formula; symmetry; functional; result
orthorhombic TmRuP(101) surface; Pnma, #62; r²SCAN; ΔE_ads of undissociated N2 at the r²SCAN level -1.55 eV
monoclinic ordered Sc2Se2.5S0.5(001) surface; C2/m, #12; r2SCAN+rVV10; surface energy 0.56 J/m²